An ordered monolayer of the alkyne C12H5F17 (R-C≡CH → RCC* + ½ H2, R = 1H,1H,2H,2H-perfluorodecyl) on bare Pt(111) (3 molecules per nm², 1 per cell) was studied in optB88-vdW on rev-vdW-DF2 geometries (remark: this kind of calculation missed its lab check; such changes were mostly too negative; noisy by about 0.05 eV), where its work function shift ΔΦ on coating equals -0.46 eV.